Calculated properties

1. AuAl [C2/m]: r2SCAN magnetic moment per atom 0.00 Bohr magnetons per atom